PBEsol ΔSCF on r2SCAN+rVV10 geometries run on a-InGaZnO4 functionalized with OH at 6.9 groups/nm², surface Ga atom (bonded to 3 O, and to N of the adsorbate; 1.2 Å below the adsorbate-free surface's top heavy atom) beside the adsorbed product of the step O-Zr(NEtMe)3* + H2O → O-Zr(NEtMe)2(OH)* + HNEtMe (earlier: Zr(NEtMe)4 binds at O-H and loses NEtMe as HNEtMe), areal coverage of 0.86 per square nanometer (remark: its lab check passed, but had no case like this; one small patch, and a learned potential made the glass; the surface is metastable, as it has a lower form; its calibration, in a metal, may not carry over; the product may have lower forms) finished: Ga 2p3/2 core ionization energy (relative to the vacuum level of the surface with no adsorbate, calibrated using one experimental peak) = 1121.85 eV